First-principles data

r²SCAN run on Au2NbSe2 (Pm), no spin finished: formation energy from the elements = -0.47 eV atom⁻¹
r²SCAN run on TaWB₆ (No. 194) finished: formation energy from the elements = -0.41 eV atom⁻¹
GGA-PBE run on LiCa3N5 (R3m), no spin finished: formation energy from the elements = -0.48 eV atom⁻¹
r²SCAN run on Na₃Sr₃VAs₄ (No. 186) finished: formation energy from the elements = -0.96 eV atom⁻¹
r²SCAN run on Na₂MnO₃ (No. 12) finished: formation energy from the elements = -1.99 eV atom⁻¹
r²SCAN run on Gd₃FeAl₅ (No. 12) finished: formation energy from the elements = -0.46 eV atom⁻¹
r2SCAN+rVV10 run on GdZnI5 (Cc) finished: formation energy from the elements = -1.17 eV atom⁻¹
r²SCAN run on KMn₃O₆ (No. 8) finished: formation energy from the elements = -2.01 eV atom⁻¹
r²SCAN run on ReN₂ (No. 14) finished: formation energy from the elements = 0.03 eV atom⁻¹
r²SCAN run on LiIrTe₂ (No. 166) finished: formation energy from the elements = -0.51 eV atom⁻¹
GGA-PBE run on ThCr2Si2-type KNi₂Se₂ finished: formation energy from the elements = -0.52 eV atom⁻¹
GGA-PBE run on Ta₆W₄Al₅ (No. 65) finished: formation energy from the elements = -0.17 eV atom⁻¹